Simulation summary

According to r²SCAN with half a core hole, an O atom (neighbours Ga at 1.82 Å (which has 4 O), Zn at 1.95 Å (4 O), In at 2.08 Å (5 O)) in low-density amorphous InGaZnO$_{4}$ (4.75 g/cm³) (defect-free, quenched sample 4, 1 eV broadening, energy scale calibrated to ZnO's measured peak) (remark: not checked against measurements; a learned potential made the glass) has a peak cross-section of the O K-edge absorption (1st of 4 peaks) of 1.02 Mb, a peak cross-section of the O K-edge absorption (2nd of 4 peaks) of 0.90 Mb, a peak cross-section of the O K-edge absorption (3rd of 4 peaks) of 0.88 Mb and a peak cross-section of the O K-edge absorption (4th of 4 peaks) of 0.73 Mb.